DFT results

We ran r2SCAN on neutral Al on the Ti site in TiMo₅PtAl (Pmm2) (32-atom cell, μi = μi(pure element)) and found that its energy of formation is 0.53 eV.
When a neutral P-on-Sb antisite in Ga8P5Sb3 (R3) (32-atom cell, from the pure elements) is calculated with r2SCAN+SOC (remark: doubtful: it includes the strain energy of another functional's geometry), the energy of formation is -0.64 eV.
We ran r2SCAN on a neutral vacant Sc site (site 2 of 2) in ordered Sc₀.₃₇₅In₀.₃₇₅Ga₀.₂₅N (P2/m) (32-atom cell, μi = μi(pure element)) and found that its energy of formation is 8.30 eV.
When a neutral vacant Ba site in BaPdGa (P6₃/mmc) (24-atom cell, μi = μi(pure element)) is calculated with SevenNet-0 (machine-learned potential), the energy of formation is 2.35 eV.
When a neutral Si vacancy (site 3 of 3) in Sn2Si3 (I-4m2) (30-atom cell, Si-rich) is calculated with PET-OMat-S (machine-learned potential), the energy of formation is 1.41 eV.
When a neutral vacant Te site in AgNiTe₂ (R3̄m) (28-atom cell, μi = μi(pure element)) is calculated with r2SCAN+rVV10 (remark: doubtful: it includes the strain energy of another functional's geometry), the energy of formation is 1.33 eV.
When neutral Pd on the Rh site (site 2 of 3) in Y₆Rh₅Pd (Cmmm) (36-atom cell, μi = μi(pure element)) is calculated with HSE06 (remark: doubtful: it includes the strain energy of another functional's geometry), the energy of formation is 0.05 eV.
When a neutral vacant Sn site (site 2 of 3) in ordered Sn₀.₇₅Ge₀.₂₅O₂ (Cm) (36-atom cell, μi = μi(pure element)) is calculated with HSE06 (remark: doubtful: it includes the strain energy of another functional's geometry), the energy of formation is 11.94 eV.
When neutral He at an interstitial site in TlMnAlF₆ (P312) (27-atom cell, μi = μi(pure element)) is calculated with vdW-DF2 (remark: doubtful: it includes the strain energy of another functional's geometry), the energy of formation is 0.05 eV.
We ran PBEsol on a neutral vacant La site in MgLa₂YN (P4/mmm) (30-atom cell, μi = μi(pure element)) and found that its energy of formation is 2.32 eV.
We ran r2SCAN+D3(BJ)-ATM on a neutral vacant O site in AcScO₃ (R3̄c) (40-atom cell, μi = μi(pure element)) and found that its energy of formation is 6.89 eV.
When neutral O at an interstitial site in Sc₁₂TiIn₃ (P4/mmm) (32-atom cell, μi = μi(pure element)) is calculated with r2SCAN, the energy of formation is -6.68 eV.
When a neutral vacant Au site (site 2 of 2) in gold monoiodide (C2/m) (I-rich case, periodic cell with 32 atoms) is calculated with r2SCAN+D3(BJ) (remark: doubtful: it relaxed to a cell whose proportions differ from the given one's by over 8%), the energy of formation is -0.29 eV.
We ran r2SCAN+rVV10 on a neutral vacant Cu site in CuNi₃Sn₂Sb (Cm) (35-atom cell, μi = μi(pure element)) and found that its energy of formation is 0.59 eV.
When a neutral vacant Ga site in Ta₂IrGa₃ (P6₃/mmc) (36-atom cell, μi = μi(pure element)) is calculated with HSE06 (remark: doubtful: it includes the strain energy of another functional's geometry), the energy of formation is 1.63 eV.
We ran PET-OMAD-S (machine-learned potential) on a neutral Si vacancy (site 2 of 2) in B3Si (Imma) (32-atom cell, B-rich) and found that its energy of formation is 3.27 eV.